Computed values

| Crystal | Space group | System | Functional | Remark | Substitution energy [eV] |
|---|---|---|---|---|---|
| tetragonal Hg2PoTe | P4/mmm, no. 123 | Sn substitutional on Po, 1 in every 8 substituted | GGA-PBEsol | doubtful | 0.05 |
| tetragonal AgIn3P2Te2 | P-4m2, no. 115 | S substitutional on P, 1 in every 8 substituted | r²SCAN | - | 0.11 |
| tetragonal Ir2NbRh | P4/mmm, no. 123 | Mo substitutional on Nb, 1 in every 8 substituted | GGA-PBEsol | - | 1.32 |
| tetragonal Fe2MnNZn | P4/mmm, no. 123 | Cd substitutional on Fe, 1 in every 12 substituted | GGA-PBEsol | - | 2.70 |
| α-PbO2-type magnesium fluoride | - | Ag substitutional on Mg, 1 in every 8 substituted | GGA-PBEsol | - | 8.08 |
| trigonal ordered ZnS0.125Se0.875 | P3m1, no. 156 | Cl substitutional on Se (site 3 of 7), 1 in every 21 substituted | PET-OMAD-S (machine-learned potential) | - | 0.42 |
| tetragonal NiPtSi | P4/nmm, no. 129 | Ge substitutional on Si, 1 in every 8 substituted | GGA-PBEsol | - | 0.87 |
| InGa3PAs3 | Pmm2 | Pb substituting for Ga (next to 3 As and 1 P), 1 in 12 | SevenNet-0 (machine-learned potential) | - | 1.23 |
| hexagonal Al6FeSi2 | P-62m, no. 189 | Ga substitutional on Si, 1 in every 6 substituted | OFR2 | doubtful: it includes the strain energy of another functional's geometry | 0.00 |
| A15 AuV3 | - | Al substitutional on vanadium, 1 in every 24 substituted | GGA-PBEsol | - | -0.60 |
| trigonal Pt3S2Se8Sn2 | P3m1, no. 156 | P substitutional on S (next to 3 Pt), 1 in every 6 substituted | HSE06+D3(BJ) | - | 0.39 |
| In4As3Sb | P1 | Ge substituting for Sb, 1 in 4 | GGA-PBEsol | - | 0.73 |
| hexagonal Ca6PdSb2 | P-62m, no. 189 | Bi substitutional on Sb, 1 in every 6 substituted | DFT-LDA | doubtful: it includes the strain energy of another functional's geometry | 0.36 |
| monoclinic Al3AsP2 | P21, no. 4 | C substitutional on P (site 2 of 2), 1 in every 16 substituted | GGA-PBEsol | doubtful | 2.37 |
| orthorhombic ordered Cd0.25Zn0.75Se | Pmm2, no. 25 | Li substitutional on Zn (site 2 of 2), 1 in every 12 substituted | optB88-vdW | doubtful: it includes the strain energy of another functional's geometry | -0.04 |
| rhombohedral Gd3MgO | R-3m, no. 166 | Cd substitutional on Mg, 1 in every 6 substituted | r²SCAN | - | -0.63 |
| Zn2Al7 | P-31m | Cd substituting for Zn, 1 in 6 | rMS-RPBEl | doubtful: it includes the strain energy of another functional's geometry | 0.37 |
| Ni6SnSe2 | Cm | Ga substituting for Sn, 1 in 4 | GGA-PBEsol | - | -0.48 |
| β-selenium dioxide | - | Cd substitutional on Se (site 1 of 2), 1 in every 16 substituted | r2SCAN+D3(BJ)-ATM | - | 0.08 |
| chalcopyrite zinc germanium arsenide | I-42d, no. 122 | Pt substitutional on Ge, 1 in every 8 substituted | GGA-PBEsol | - | 0.77 |
| A15 SnTa3 | - | Y substitutional on Ta, 1 in every 24 substituted | r²SCAN | - | 1.14 |
| rock-salt magnesium selenide | - | Ge substitutional on Se, 1 in every 27 substituted | PET-OMat-S (machine-learned potential) | - | 4.19 |
| BaSr2CaTe4 | P2/m | Bi substituting for Te (next to 2 Ba, 1 Ca and 3 Sr), 1 in 16 | HSE | doubtful: it includes the strain energy of another functional's geometry | 3.01 |
| TiV5W2 | I4/mmm | Zr substituting for Ti, 1 in 4 | r²SCAN | - | 0.83 |
| tetragonal BiTi2 | I4/mmm, no. 139 | Sn substitutional on Bi, 1 in every 10 substituted | GGA-PBEsol | - | -0.40 |
| trigonal Hf2S4Se2Zr | P3m1, no. 156 | Sb substitutional on Se (next to 3 Hf), 1 in every 8 substituted | PET-OMat-S+D3(BJ) (machine-learned potential) | - | 2.51 |
| L12-ordered CoPt3 | - | Pd substitutional on Pt, 1 in every 24 substituted | r²SCAN | - | 0.15 |
| Ti3TaGa2N2 | P3m1 | Sn substituting for Ga (next to 6 Ga and 6 Ti), 1 in 8 | HSE | - | 0.52 |
| cubic CuPt7 | Fm-3m, no. 225 | Pb substitutional on Cu, 1 in every 4 substituted | r2SCAN+SOC | doubtful | 0.54 |
| tetragonal ordered Mg0.5Hg0.5Te | I-42d, no. 122 | As substitutional on Te, 1 in every 20 substituted | r2SCAN+SOC | doubtful: it includes the strain energy of another functional's geometry | 1.40 |
| tetragonal Al4Ba | I4/mmm, no. 139 | Si substitutional on Al (5-fold site), 1-in-20 doping, with -1.5% equibiaxial strain parallel to (001) | r2SCAN+D4 | doubtful: it includes the strain energy of another functional's geometry | 0.00 |
| triclinic ordered InP0.5Sb0.5 | P-1, no. 2 | Ge substitutional on P (6-fold site), 1 in every 9 substituted | HSE | - | 0.45 |